Calculated properties

LAK gives NbCuRhAl (P4mm) a density of states within about 0.2 eV of the Fermi level of 0.577 states/eV per atom and a mean Fermi velocity of 4.214 10⁵ m/s.

DFT-LDA predicts that monoclinic WYMgSrO₆ (Cm) has a density of states within about 0.2 eV of the Fermi level of 0.505 states/eV per atom.

TM gives cubic GaPd₂Zr (Fm3̄m) a density of states within about 0.2 eV of the Fermi level of 0.663 states/eV per atom and a mean Fermi velocity of 3.734 10⁵ m/s.

hybrid DFT (HSE06) gives HfTaWMo (Pm) (on the lattice of TiTaWMo) a density of states within about 0.2 eV of the Fermi level of 0.735 states/eV per atom and a mean Fermi velocity of 5.187 10⁵ m/s.

DFT (PBEsol) predicts that rhombohedral V₂ZrC₂ (R3̄m) has a density of states within about 0.2 eV of the Fermi level of 0.434 states/eV per atom, a shear modulus (Hill average) of 110.4 GPa, a Young's modulus (Hill average) of 283.2 GPa, an elastic constant C11 of 403.7 GPa, an elastic constant C12 of 112.0 GPa and an elastic constant C13 of 129.6 GPa.

PBEsol+SOC gives A15 V3Au (Pm-3n) (-1.2% biaxial strain in the (001) plane) (remark: doubtful: the average over energy may be far from the value at the Fermi level itself, and can even change the other way) a density of states within about 0.2 eV of the Fermi level of 1.755 states/eV per atom.

hybrid DFT (HSE06) predicts that tetragonal CoTiSi (P4/nmm) (at 10 GPa) has a density of states within about 0.2 eV of the Fermi level of 0.551 states/eV per atom.

DFT (r2SCAN) gives Zr3Sn (P63/mmc) a density of states within about 0.2 eV of the Fermi level of 0.796 states/eV per atom.

MS1 predicts that rhombohedral CdHg₃SSe₃ (R3m) has a density of states within about 0.2 eV of the Fermi level of 0.445 states/eV per atom.

HSEsol predicts that WPtAu (I4mm) (on the lattice of WPtNi) has a density of states within about 0.2 eV of the Fermi level of 0.348 states/eV per atom and a mean Fermi velocity of 7.835 10⁵ m/s.

WC predicts that CuAg (I41/amd) has a density of states within about 0.2 eV of the Fermi level of 0.298 states/eV per atom and a mean Fermi velocity of 11.20 10⁵ m/s.

vdW-DF2 gives tetragonal PdPtTi (P4/nmm) a density of states within about 0.2 eV of the Fermi level of 0.625 states/eV per atom.

r2SCAN+rVV10 predicts that hexagonal boron monoselenide (P6₃/mmc) has a density of states within about 0.2 eV of the Fermi level of 0.174 states/eV per atom, a mean Fermi velocity of 11.20 10⁵ m/s and an energy relative to the R-3m structure of 1274 meV/atom.

DFT-LDA predicts that trigonal SbGa₃P₄ (P3m1) has a density of states within about 0.2 eV of the Fermi level of 0.312 states/eV per atom.

DFT (r2SCAN) predicts that monoclinic YN₂ (C2/c) (on the lattice of LaN2) has a density of states within about 0.2 eV of the Fermi level of 0.481 states/eV per atom, a Drude plasma energy (mean over directions) of 4.272 eV and a resistivity times mean free path, ρλ (mean over directions) of 12.80 10⁻¹⁶ Ω m².

SOGGA gives HfWSe2Te2 (P-6m2) (on the lattice of VWSe2Te2) a density of states within about 0.2 eV of the Fermi level of 0.678 states/eV per atom.

hybrid DFT (HSE06) predicts that tetragonal RuTa₃ (P4/mmm) has a density of states within about 0.2 eV of the Fermi level of 0.297 states/eV per atom and a mean Fermi velocity of 7.290 10⁵ m/s.

r2SCAN+rVV10 gives orthorhombic Ni₂Sr₂Si₅Ge (Amm2) a density of states within about 0.2 eV of the Fermi level of 0.292 states/eV per atom.

DFT (PBEsol) gives orthorhombic Cr₃Nb (Immm) (on the lattice of VCr3) a density of states within about 0.2 eV of the Fermi level of 0.577 states/eV per atom and a mean Fermi velocity of 5.667 10⁵ m/s.

DFT (PBEsol) predicts that Ti2VMoN2 (Imm2) has a density of states within about 0.2 eV of the Fermi level of 0.740 states/eV per atom, a shear modulus (Hill average) of 99.07 GPa, a Young's modulus (Hill average) of 257.2 GPa, a Poisson's ratio (Hill average) of 0.298, a longitudinal speed of sound in a polycrystal of 7.331 km/s and a transverse speed of sound in a polycrystal of 3.931 km/s.

DFT (PBEsol) predicts that tetragonal CaGe₂Zn₂ (I4/mmm) has a density of states within about 0.2 eV of the Fermi level of 0.333 states/eV per atom, a Drude plasma energy (mean over directions) of 4.379 eV, a Drude plasma energy (in the basal plane) of 4.538 eV, a Drude plasma energy (along c) of 4.043 eV, a resistivity times mean free path, ρλ (mean over directions) of 18.62 10⁻¹⁶ Ω m² and a resistivity times mean free path, ρλ (in the basal plane) of 18.94 10⁻¹⁶ Ω m².

r2SCAN+D3(BJ) predicts that rhombohedral tantalum(IV) selenide (R3̄m) (-2.25% uniaxial strain along [11-20]) has a density of states within about 0.2 eV of the Fermi level of 0.512 states/eV per atom, a mean Fermi velocity of 5.245 10⁵ m/s, an energy relative to the unstrained cell of 4.927 meV/atom and a uniaxial stress, positive in tension of -3.190 GPa.

hybrid DFT (HSE06) gives orthorhombic GaZnY₂ (Amm2) a density of states within about 0.2 eV of the Fermi level of 0.581 states/eV per atom and a mean Fermi velocity of 3.768 10⁵ m/s.

revTPSS gives trigonal TaSnTiSe₆ (P3m1) (+2% biaxial strain in the (10-10) plane) a density of states within about 0.2 eV of the Fermi level of 0.350 states/eV per atom.

DFT (r2SCAN) predicts that hexagonal SnPdBa (P6₃/mmc) (on the lattice of BaCuSn) has a density of states within about 0.2 eV of the Fermi level of 0.946 states/eV per atom.

hybrid DFT (HSE06) predicts that orthorhombic NbSi (Pnma) has a density of states within about 0.2 eV of the Fermi level of 0.436 states/eV per atom.

AM05 gives Mg2Co3Ga (R-3m) (-1% biaxial strain in the (0001) plane) a density of states within about 0.2 eV of the Fermi level of 0.910 states/eV per atom, a spin polarisation near the Fermi level of -52.61 % and a largest spin moment on one atom of 1.313 μB.

WC gives tetragonal Mo₈W (I4/mmm) (+3.6% biaxial strain in the (100) plane) a density of states within about 0.2 eV of the Fermi level of 0.662 states/eV per atom.

r2SCAN+SOC predicts that tetragonal PdMo₈ (I4/mmm) (on the lattice of Nb8Pd) has a density of states within about 0.2 eV of the Fermi level of 0.971 states/eV per atom.

DFT (r2SCAN) predicts that rhombohedral CuIr₂Ba (R3m) has a density of states within about 0.2 eV of the Fermi level of 1.022 states/eV per atom and a mean Fermi velocity of 2.479 10⁵ m/s.

DFT-LDA predicts that monoclinic SnAu₂Cu₃ (C2/m) (-3% biaxial strain in the (010) plane, other dimensions held) (remark: doubtful: it relaxed to a cell whose proportions differ from the given one's by over 8%) has a density of states within about 0.2 eV of the Fermi level of 0.264 states/eV per atom, an energy relative to the unstrained cell of 29.53 meV/atom and a mean in-plane stress, positive in tension of -11.62 GPa.

DFT-LDA predicts that Ti4Cd3Hg (I4/mmm) has a density of states within about 0.2 eV of the Fermi level of 1.414 states/eV per atom and a largest spin moment on one atom of 0.000 μB.